DFT-LDA run on Mo2CaO4 [I41/amd] finished: net magnetization = 0.00 μB/atom
r²SCAN run on Rh6Al5Ga3 [Pm] finished: crystal density = 7.778 g/cm³, average nearest-neighbour interatomic distance = 2.515 Å, lattice constant a = 7.179 Å, b-axis lattice constant = 4.185 Å, c-axis lattice parameter = 7.254 Å, conventional-cell β = 109.6 deg
r²SCAN run on SnCdSSe [P2/m] finished: mean atomic volume = 23.9 Å³ per atom
HSE12 run on CrIBr2 [C2], AFM, alternating (100) planes finished: net magnetization = 0.00 μB/atom
DFT-LDA run on IrPtCuAl6 [P4mm] finished: electronic density of states near the Fermi level (within about 0.2 eV) = 0.433 states/eV per atom
rev-vdW-DF2 run on ordered GeSe0.5Te0.5 [Pmn21] finished: mean atomic volume = 25.8 Å³ per atom
GGA-PBEsol run on L10 CuAu [P4/mmm] (remark: doubtful) finished: average electron speed at the Fermi level = 9.291 10⁵ m/s
r²SCAN run on C5Cl3MnO5Sn [P21/c], biaxially strained by +2% in the (001) plane (remark: doubtful) finished: mh* (harmonic average over directions) = 8.235 m0
mBEEF run on Al7Ir5 [P3m1] finished: electronic density of states near the Fermi level (within about 0.4 eV) = 0.494 states/eV per atom
DFT-LDA run on Ti3InN [Pm-3m], -1.6% uniaxial strain along [001] finished: mean atomic volume = 14.0 Å³ per atom
HSE run on Hf3C2 [P-3m1] finished: mean atomic volume = 14.9 Å³ per atom
WC run on wurtzite tin monocarbide (remark: doubtful: it includes the strain energy of another functional's geometry) finished: structural energy difference relative to the R3m form = -0.55 meV per atom